Simulation summary

Task: estimate the r2SCAN+rVV10 result for Cu6AsPS4Se4 in Amm2, #38.
Answer: density of electronic states g(E) within roughly 0.4 eV on either side of the Fermi level 0.174 states/eV per atom

Q: What does SevenNet-0 (machine-learned potential) give for the (0 1 0) surface plane of AlCa2GeAs in P21/m, #11 (12.7 Å film)?
A: The surface energy per unit area is 0.7 J m⁻².

Task: estimate the HSE06 result for a Sn dopant on a vanadium site (Sn_{V}) in VBiMnO5 in P-1, #2 (1 in 4).
Answer: cell length a 5.355 Å, lattice parameter b 7.091 Å, c 7.064 Å, average bond length at the dopant site (4 nearest neighbors) 1.941 Å and relative variation of the volume per atom 1.310 %

Q: What does PBEsol give for neutral Al on the Y site (AlY) in AlCoY3S7 in P63, #173 (24-atom cell)?
A: The average outward movement of the atoms coordinating the defect site is -0.152 Å and the largest displacement of a host atom is 0.484 Å.

Q: What does r²SCAN give for a neutral Sr vacancy (VSr) (site 4 of 4) in RhIrSr6 in Amm2, #38 (24-atom cell)?
A: The density of electronic states g(E) within roughly 0.4 eV on either side of the Fermi level is 0.563 states/eV per atom.

Q: What does HISS give for the (1 0 0) surface plane of SnInMg2Sr in I4mm, #107 (7.0 Å film)?
A: The density of electronic states g(E) within roughly 0.2 eV on either side of the Fermi level is 0.372 states/eV per atom.

Task: estimate the PBEsol result for Hf2Pt2Se5Te3 in Pm.
Answer: density of electronic states g(E) within roughly 0.4 eV on either side of the Fermi level 0.251 states/eV per atom

Q: What does vdW-DF3-opt2 give for ZnHg2CdS4 in P3m1, #156?
A: The calculated HOMO-LUMO gap is 0.000 eV.

Q: What does PBEsol give for a neutral Ti-on-Ta antisite in Ba3Ta2TiO9 in P-3m1 (45-atom cell)?
A: The density of electronic states g(E) within roughly 0.4 eV on either side of the Fermi level is 0.231 states/eV per atom.

Task: estimate the HSE06 result for the (0 1 0) surface plane of Cu2Sr3O5 in Immm, #71 (3.9 Å film).
Answer: electron affinity (EA) 3.4 eV

Task: estimate the HSE06 result for the (100) surface of TaMoO4 in Cmmm (6.9 Å film).
Answer: density of electronic states g(E) within roughly 0.2 eV on either side of the Fermi level 0.380 states/eV per atom

Q: What does MACE-MPA-0 (machine-learned potential) give for a Fe dopant on a Zn site (FeZn) (site 2 of 6) in Zn6MgSe5Te2 in R3m, #160 (1 in 18)?
A: The energy of substitution is 1.5 eV.